Computed values

next CH adsorbed on the (0001) face of ruthenium with an existing adlayer of 9.8 CH/nm², 1.02 nm² of surface per periodic cell; optB88-vdW//rev-vdW-DF2 (remark: the same calculation in rev-vdW-DF2 missed its lab check on clean surfaces); formation energy (against CH4(g) and H2(g)): 0.85 eV; change in adsorption energy from the clean surface (positive if weaker): 0.37 eV
atomic O on O-precovered Mo(110) (6.8 O/nm²), 1.75 nm² of surface per periodic cell; RPBE//rev-vdW-DF2 (remark: the same calculation in rev-vdW-DF2 missed its lab check on clean surfaces); formation energy (against H2O(g) and H2(g)): -0.97 eV
MoO(OH) adsorbed on the Si-terminated (112) surface of tetragonal MoSi2; r²SCAN+rVV10//rev-vdW-DF2 (remark: the same calculation in rev-vdW-DF2 missed its lab check; some starts fell apart, so it may be short-lived); formation energy (against Mo(s), H2O(g) and H2(g)): -1.88 eV
AlH3Cl adsorbed on NiAl(110) exposing both Al and Ni atoms; RPBE//rev-vdW-DF2 (remark: the same calculation in rev-vdW-DF2 missed its lab check); formation energy (against Al(s), HCl(g) and H2(g)): -1.69 eV
N occupying the oxygen site in a-InGaZnO4 cooled from the melt at 270 K/ps, oxygen position formerly bound to gallium (1.89 Å) and zinc (2.04, 2.04, 2.10 Å), electron chemical potential at the CBM, atomic references ½N2 and ½O2; r²SCAN (remark: a learned potential made the glass; not checked against measurements, and a related check on crystals missed; a single hole may be bound too weakly; one site in one model; may include the glass's own relaxation); formation energy (charge 0): 4.74 eV
N vacancy near the interface of Si3N4 deposited on the polar faces of Al0.25Ga0.75N, 3.4 Å into the amorphous Si3N4 from interface 1, the metal face, (0001), of Al0.25Ga0.75N against Si3N4, at a site bonded to 3 Si, Fermi level at the VBM of Al0.25Ga0.75N, against N2 molecules; r²SCAN (remark: one site in one model; includes a wider rearrangement of the stack; not checked against measurements); formation energy (charge 0): 5.51 eV; formation energy (charge -1): 7.98 eV
Rh(PF3)2 adsorbed on the Rh (111) facet; optB88-vdW//rev-vdW-DF2 (remark: the same calculation in rev-vdW-DF2 missed its lab check); formation energy (against Rh(s), HF(g), PH3(g) and H2(g)): -5.13 eV
CH3NCH adsorbate on CoSi2(111), Si-terminated; rev-vdW-DF2 (remark: this method missed its lab check); formation energy (against CH4(g), NH3(g) and H2(g)): 1.89 eV
interstitial H near the interface of Al2O3 on GaN(0001), 3.7 Å into the amorphous Al2O3 from interface 1, the Ga face, (0001), of GaN against Al2O3, bonded to 1 O at charge +1, bonded to 1 Al at charge -1, Fermi level at the VBM of GaN, against H2 molecules; HSE (remark: one site in one model; not checked against measurements); formation energy (charge 0): 2.40 eV; formation energy (charge -1): 3.42 eV
one added water molecule (whole or as two hydroxyls) in amorphous In-Ga oxide (In:Ga = 1:2), at a site beside a void where it rests at charge 0 as two hydroxyls, with O bonded to Ga at 1.84 Å, Ga at 1.94 Å, and O bonded to Ga at 1.93 Å, Ga at 2.01 Å, Fermi level at the conduction band minimum, against water vapour; HSE06 (relaxed in HSE06) (remark: a learned potential made the glass; not checked against measurements, and a related check on crystals missed; without dispersion; one site in one model); formation energy (charge 0): -1.09 eV
F interstitial in amorphous Ga-Zn-O (Ga:Zn = 1:1), site of a twofold-coordinated fluoride anion at charge -1, F–Zn distances of 1.96 and 2.09 Å, Fermi energy at the conduction band edge, with respect to ½F2; HSE06 (relaxed in HSE06) (remark: a learned potential made the glass; not checked against measurements; one site in one model); formation energy (charge -1): -3.50 eV
atomic P adsorbed on Ir(111); r²SCAN+rVV10//rev-vdW-DF2 (remark: the same calculation in rev-vdW-DF2 missed its lab check); formation energy (against PH3(g) and H2(g)): -2.56 eV
F_O defect in a-In-Ga-Zn-O with a cation ratio of In:Ga:Zn = 2:1:2, oxygen position formerly bound to gallium (1.90 Å) and zinc (2.05, 2.05, 2.05 Å), electron chemical potential at the CBM, atomic references ½F2 and ½O2; HSE06 (relaxed in HSE06) (remark: a learned potential made the glass; not checked against measurements; one site in one model; includes a lasting rearrangement of the glass); formation energy (charge -1): 1.17 eV
CH2CC adsorbed on CoSi(100) exposing both Co and Si atoms; rev-vdW-DF2 (remark: this method missed its lab check); formation energy (against CH4(g) and H2(g)): 4.28 eV
Cl interstitial in amorphous In-Zn-O (In:Zn = 5:1), at a site where it relaxes in charge state -1 to a chloride ion with Cl–In bond lengths of 2.56, 2.76 and 2.94 Å, Fermi level at the CBM, relative to ½Cl2; HSE06 (relaxed in HSE06) (remark: a learned potential made the glass; not checked against measurements; one site in one model); formation energy (charge -1): -0.54 eV
adsorbed Ta(CH3O)2(NH) species on the N-terminated (10-11) facet of ε-phase TaN; r²SCAN+rVV10//rev-vdW-DF2 (remark: the same calculation in rev-vdW-DF2 missed its lab check); formation energy (against Ta(s), CH4(g), H2O(g), NH3(g) and H2(g)): -3.35 eV
O vacancy near the amorphous HfO2/amorphous InGaZn4O7 interface, site with 2 Hf and 1 Zn neighbors in amorphous HfO2, 0.2 Å away from interface 1, electron chemical potential at the a-InGaZn4O7 VBM, with respect to O2 molecules; HISS (remark: one site in one model; includes a wider rearrangement of the stack; not converged with the cell's size; not checked against measurements); formation energy (charge +1): 1.81 eV
CH3CH2C(O)CHCHCHCH adsorbed on the Ni (111) facet; r²SCAN+rVV10//rev-vdW-DF2 (remark: the same calculation in rev-vdW-DF2 missed its lab check); formation energy (against CH4(g), H2O(g) and H2(g)): 6.46 eV
CH3C(CH)N adsorbed on the Cu (111) facet; optB88-vdW//rev-vdW-DF2 (remark: the same calculation in rev-vdW-DF2 missed its lab check); formation energy (against CH4(g), NH3(g) and H2(g)): 4.45 eV